Calculated properties

formula & system & theory & remark & result \\
\hline
(001)-(2×1) surface of Ge, clean away from the reaction site & reaction SiH2Cl* → SiH2* + Cl* (decomposition of an adsorbed fragment; the group's Cl moves to a surface Ge atom that is bonded to its site, and its Si atom bonds to a surface Ge atom that is bonded to its site) at neighbouring atoms of two dimers in one row (Ge-SiH2Cl and Ge-Cl), 2.56 nm² cell & transition-state theory on HSE06-D3(BJ)//r2SCAN+rVV10 & r2SCAN+rVV10 missed its lab check on barriers; the reference surface relaxed to a lower form & log10 of the rate constant of crossing the barrier in s⁻¹ (300 °C) 5.7; log10 of the rate constant of crossing the barrier in s⁻¹ (400 °C) 6.7; log10 of the rate constant of crossing the barrier in s⁻¹ (500 °C) 7.5 \\
α-cristobalite SiO2(101) with 4.9 single silanols per nm² & reaction O-SnMe3* + H2O → O-SnMe2(OH)* + CH4 (co-reactant's ligand exchange; following O-H* + SnMe4 → O-SnMe3* + CH4; the grafted Sn is bonded to one O of the surface), 1.63 nm² cell & transition-state theory on RPBE//r2SCAN+rVV10 & r2SCAN+rVV10 missed its lab check on barriers & log10 of the rate constant of crossing the barrier in s⁻¹ (from the adsorbed state, 300 °C) 1.8 \\
a-Si$_3$N$_4$ surface at coverages of 4.3 nm⁻² for NH$_2$ and 4.3 nm⁻² for NH & etch step (*N)2SiF2 + HF(g) + NH3(g) → (*N)SiF3 + *NH + NH3(g) (HF breaking the Si-N back bond, with NH3 as the proton's relay; once the site has reacted with 1 HF), at the Si that starts bonded to F at 1.59, F at 1.60, N at 1.71 and N at 1.73 Å, whose 1.71 Å bond breaks, 1.16 nm² cell & transition-state theory on r2SCAN+rVV10 & this method missed its lab check on barriers; a lower path may exist; its edge-sharing tetrahedra may be unusually reactive; one patch of a glass that a learned potential made; one site of one small amorphous model; the surface is metastable, as it has a lower form & log10 of the rate constant of crossing the barrier in s⁻¹ (from the adsorbed state, 25 °C) -3.8; log10 of the rate constant of crossing the barrier in s⁻¹ (from the adsorbed state, 250 °C) 3.2; log10 of the rate constant of crossing the barrier in s⁻¹ (from the adsorbed state, 600 °C) 7.0 \\